Computed values

CsIF6 (space group R-3) / vdW-DF3-opt2 / calculated largest energy gap near the Fermi level: 4.176 eV / calculated HOMO-LUMO gap: 4.176 eV
(10-10)-oriented FeCo4Pt surface (space group P6/mmm, #191), 3.5 Å thick film / PBEsol+SOC / surface energy σ: 2.5 J m⁻²
Cs2NaCoF6 (space group R-3m), Sr substituting for Na, 1 in 4 / PBEsol / net spin magnetisation per cell: 15 μB / max. atomic spin moment ms: 3.049 μB
TaFe2Al (space group P4/mmm, #123), zinc substituting for aluminum (Zn(Al)), 1-in-8 replacement / MACE-MPA-0 (machine-learned potential) / substitution energy E_sub: 1.0 eV
Sn5S4Se6 (space group P3m1), Sb substituting for Sn (site 4 of 5), 1 in 15 / HSE06+D3(BJ) / calculated HOMO-LUMO gap: 0.000 eV
(010)-oriented alpha-osmium tetraphosphide surface, 4.7 Å thick film / r²SCAN / surface energy σ: 1.6 J m⁻²
KLaFe2O6 (space group P4/mmm), Co substituting for Fe, 1 in 8 / HSE06 (remark: doubtful: it includes the strain energy of another functional's geometry) / substitution energy E_sub: 1.5 eV
Ca2Rh3Pt (space group R-3m, #166), barium substituting for calcium (Ba(Ca)), 1-in-8 replacement / PET-OMat-S (machine-learned potential) / substitution energy E_sub: 1.3 eV
SrCrMn2F8 (space group Cmmm, #65) / PBEsol (remark: not the ground state) / cell volume per atom: 15 A^3/atom
HfMoN (space group P3m1, #156), carbon substituting for nitrogen (C(N)), 1-in-9 replacement / PBEsol / average DOS within approximately ±0.4 eV of the Fermi level: 0.346 states/eV per atom
NbMnRuIr (space group F-43m) / HSE06 (remark: doubtful: it includes the strain energy of another functional's geometry) / formation enthalpy: -0.6 eV/atom
CsKCd2P2 (space group P-3m1, #164) / TPSS / calculated VBM–CBM gap: 0.4 eV